{"compound": "InGaZnO4", "space_group": "P2/m", "system": "Zr on Ga's site, Ga and Zn ordered in rows, charge +1, atom: O with 1 Ga at 1.89 Å, 2 Zn at 2.03 to 2.04 Å and 1 Zr at 2.21 Å, 2.2 Å from the defect", "method": "HSE06 ΔSCF on r²SCAN geometries", "remark": "such values missed their lab check", "O 1s core-level shift relative to the same site in the perfect crystal [eV]": 0.79, "O 1s core-level shift with respect to the site-averaged pristine bulk value [eV]": 0.86}